First-principles data

Formula & Space group & Functional & Density of states at the Fermi energy [per eV per atom] \\
\hline
tetragonal Sn2AgMgSr & I-4m2, tetragonal & r2SCAN & 0.22 \\
tetragonal Zn5Pd4Nb & P4/mmm, tetragonal & r2SCAN & 0.30 \\
tetragonal Sn4Ni3MgLa2 & P-4m2, tetragonal & r2SCAN & 0.46 \\
tetragonal Al2InZn2 & I4/mmm, tetragonal & r2SCAN & 0.23 \\
cubic Cu6LuO8I & Fm-3m, cubic & r2SCAN & 0.22 \\
orthorhombic Pt3La2 & Fdd2, orthorhombic & r2SCAN & 0.44 \\
orthorhombic Tm-123 (Ba2TmCu3O7) & Pmmm, orthorhombic & r2SCAN & 0.19 \\
monoclinic MnCoLaSr2O7 & Cm, monoclinic & r2SCAN+U & 0.11 \\
tetragonal RhMgGe & I4/mmm, tetragonal & r2SCAN & 0.21 \\
Ti2CuZn & P4/mmm & r2SCAN & 0.67 \\
TiMn2Pd8 & C2/m & r2SCAN & 0.45 \\
orthorhombic Al2Th2C3 & Pnnm, orthorhombic & r2SCAN & 0.060 \\
hexagonal In2BaSb2 & P63/mmc, hexagonal & r2SCAN+rVV10 & 0.002 \\
tetragonal Sn4AgIr3La2 & P-4m2, tetragonal & r2SCAN & 0.52 \\
cubic Be22Mo & Fd-3m, cubic & r2SCAN & 0.15 \\
hexagonal Ga3Pd2IrMg3 & P-62m, hexagonal & r2SCAN & 0.31 \\
monoclinic IrRuRh2Se8 & P2/m, monoclinic & r2SCAN & 0.69 \\
Mg14InBi & P-6m2 & r2SCAN & 0.35 \\
SrPd4CuSb2 & R-3m & r2SCAN & 0.54 \\
monoclinic Bi4Mg2Ba3 & C2/m, monoclinic & r2SCAN+rVV10 & 0.13 \\
monoclinic Ti2CrNa3S6 & C2/m, monoclinic & r2SCAN & 0.31 \\
triclinic Bi2In3Mg4 & P-1, triclinic & r2SCAN+rVV10 & 0.39 \\
tetragonal AgPdHf4 & P4/mmm, tetragonal & r2SCAN & 0.60 \\
tetragonal Pt2PdSc & P4/mmm, tetragonal & r2SCAN & 0.77 \\
tetragonal Zn3Ag2Pd & P4/mmm, tetragonal & r2SCAN & 0.29 \\
orthorhombic Ga5Cu6Zr3 & Immm, orthorhombic & r2SCAN & 0.37 \\
Zr4RhZn3 & P4/mmm & r2SCAN & 0.47 \\
double perovskite OsMgSr2O6 & - & r2SCAN & 0.34 \\
tetragonal Al5RhSc & P4/mmm, tetragonal & r2SCAN & 0.30 \\
tetragonal Cu2O2F & I4/mmm, tetragonal & r2SCAN & 0.34 \\
LaMg5Ga2 & Immm & r2SCAN & 0.36 \\
orthorhombic ZnCu4Ge & Cmcm, orthorhombic & r2SCAN & 0.35 \\